Simulation summary

According to rev-vdW-DF2, the reaction Ru(acac)(CO)2* → Ru(acac)(CO)* + CO* on Ru(10-15) (acac: acetylacetonate) (remark: the barrier may be too low, as DFT didn't follow the whole path) has a TS Ru···C distance (bond cleavage) of 2.62 Å, a TS imaginary mode frequency with a frozen slab (absolute value) of 58 1/cm, a net adsorbate charge at the transition state from Bader analysis of -1.39 e and a ZPE correction to the forward barrier of -0.05 eV.